Simulation summary

| compound | space group | functional | remark | formation enthalpy [eV per atom] |
|---|---|---|---|---|
| hafnium germanate | #14 | revPBE | doubtful: it includes the strain energy of another functional's geometry | -2.28 |
| TaNb | R-3m | PBE | - | 0.28 |
| PtCuOSe | #160 | PBEsol | - | -0.14 |
| ordered Si₀.₅Ge₀.₅ | #51 | PBE | - | 0.02 |
| MgMnOSe | #6 | PBE | - | -1.20 |
| Ag₇In₅ | #44 | PET-OMat-S (machine-learned potential) | - | -0.01 |
| In2Ga2P3Sb | Cm | SevenNet-l3i5 (machine-learned potential) | - | -0.24 |
| Nb₅MoN₆ | #38 | PET-OMAD-S (machine-learned potential) | - | -1.18 |